Computed values

Ca6Pd5Ag(010) [Cmmm], 7.4 Å thick film by r²SCAN+SOC → work function Φ 3.0 eV
Rh2NiZn3(10-10) [P-3m1], 7.2 Å thick film by r²SCAN+rVV10 → work function Φ 4.7 eV